First-principles data

crystal; case; functional; remark; incorporation energy per atom at the most stable site (triplet O2 gas reference) [eV]
single O atom inserted into amorphous Ta4N; mean over cells, without zero-point energy; PBEsol on rescaled r2SCAN geometries; "not checked against measurements; a most stable site has a host atom moved to another place, and a lower one may have been missed; a learned potential made the glass"; -4.17